First-principles data

With ωB97M(2) with measured sublimation enthalpies and rev-vdW-DF2's formation energy of the solid, we obtain for the net deposition reaction 5TiI₄(g) + 23SiH₃N(CH₃)₂(g) = Ti₅Si₃(s) + 23CH₃NCH₂(g) + 20SiH₃I(g) + 16H₂(g) (remark: the same calculation in ωB97M-V missed its lab check) a ΔrH(298 K) of 33.68 eV.

Calculations on the bond scission of adsorbed CF₃ that gives CF₂* and F* on iridium (100) with rev-vdW-DF2 (remark: this method missed its lab check) yield an activation barrier relative to the adsorbed reactant of 0.28 eV.

With PBEsol on rescaled r2SCAN geometries, we obtain for the Cu-O pair (Cu on Al's site and interstitial O) in Al in Fm3̄m (supercell with 108 lattice sites) (remark: not checked against measurements; may not be converged with the k-mesh) an Eb of the most stable configuration found (Eb > 0 for attraction) of 0.020 eV.

With HSE06-D3(BJ)//r2SCAN+rVV10 with a CCSD(T) cluster correction, we obtain for the reaction O-SiH2(NHtBu)* + NH3 → O-SiH(NH2)(NHtBu)* + H2 (co-reactant's ligand exchange; following O-H* + SiH2(NHtBu)2 → O-SiH2(NHtBu)* + tBuNH2; the grafted Si is bonded to one O of the surface) on α-cristobalite SiO₂(101) with a single-silanol surface concentration of 4.9 × 10¹⁴ cm⁻² (calculated in a cell of 1.63 square nanometers) (remark: r2SCAN+rVV10 missed its lab check on barriers; a higher saddle may lie on the way) an activation energy from the adsorbed state of 1.80 eV and a transition-state energy relative to the separated reactants of 1.11 eV.

Calculations on fluorine substituting for oxygen in amorphous gallium zinc oxide with Ga:Zn = 1:2 (fourfold O site in the pristine host, with Ga at 1.92 Å and Zn at 1.96, 1.99 and 2.09 Å) with DD-PBE0 (remark: a learned potential made the glass; not checked against measurements; one site in one model; includes a lasting rearrangement of the glass) yield a Fermi level, counted upwards from the conduction band minimum, at which the ion takes two electrons and parts into a neutral O vacancy and a distant ion (charge +1) of -0.53 eV.

With G0W0@ωB97X-D3(BJ)//ωB97X-D3(BJ), we obtain for gaseous RuBr2(CO)4 (name: dibromotetracarbonylruthenium) (remark: not checked against measurements) an ionisation energy of occupied level 13, counted from the highest, degenerate levels grouped of 20.2 eV, an ionisation energy of occupied level 14, counted from the highest, degenerate levels grouped of 20.4 eV, an ionisation energy of occupied level 15, counted from the highest, degenerate levels grouped of 22.8 eV and an ionisation energy of occupied level 16, counted from the highest, degenerate levels grouped of 36.4 eV.

Calculations on the step in which adsorbed PtF₂ and adsorbed H react to give adsorbed PtF and adsorbed HF on Pt(111) with rev-vdW-DF2 (remark: this method puts whole depositions too far uphill) yield a reaction energy E_rxn, non-interacting separate adsorbates of -0.50 eV.

With PBEsol ΔSCF on r2SCAN+rVV10 geometries, we obtain for a surface Ga atom (bonded to 3 O, and to Cl of the adsorbate; level with the adsorbate-free surface's top heavy atom) beside reacted BCl3 (split into BCl2 (on Ga and O) and Cl (on Ga)) on bare β-Ga2O3(010) (coverage 0.73 per nm²) (remark: its lab check passed, but had no case like this; the surface is metastable, as it has a lower form; its calibration, in a metal, may not carry over; other products may be lower) an EB(Ga 2p3/2) (adsorbate-free surface E_vac = 0, calibrated to one experimental line) of 1123.95 eV.

Calculations on dangling bond on a germanium atom with two Ge and one O nearest neighbors, in the vicinity of the Al₂O₃/Ge(001) interface (0.3 Å into the Ge from interface 2, the lower (001) face of Ge against Al2O3, total charge 0, reaction: Ge-H + HF → Ge-F + H2) with r2SCAN+rVV10 (remark: one path at one site in one model; the reactants have a lower arrangement; not checked against measurements) yield a barrier for the forward reaction of 1.28 eV.

With DFT-HSE06, we obtain for bismuth substituting for lanthanum in hexagonal La₂O₃ (charge +1, spin 1/2, about C3v symmetry, nucleus: O with 1 Bi at 2.14 Å and 3 La at 2.42 to 2.43 Å, 2.75 Å from the atom with the most spin) (remark: this charge is never the stable one) an integrated p spin density inside the atomic PAW sphere of -0.001 electrons.

Calculations on the homogeneous gas-phase protolytic reaction between WO₂Cl₂ and H₂O₂ producing WO₂(OOH)Cl and HCl with ωB97X-D3(BJ) yield an entropy of the singlet transition state relative to the separated reactants at 298 K and 1 bar of -172.7 J/(mol K) and a zero-point energy correction to the activation enthalpy from separated reactants (singlet pathway) of -6.5 kJ mol⁻¹.

With B3LYP-D4/C-PCM, we obtain for transition state 1 of the Ge(OH)₃-OGe(OH)₃ + HF₂⁻ reaction in water (Ge–O scission, cluster model of GeO₂) (1 further explicit water, etchant at 1 mol/L, associative path; at this point: Ge-F forms) a Ge–O(leaving group) distance of 1.778 Å, an imaginary-mode frequency νi (magnitude) of 110 cm⁻¹, an interatomic distance r(Ge-F) for the developing bond of 2.385 Å and an angle between the forming bond and the leaving-group bond of 84 degrees.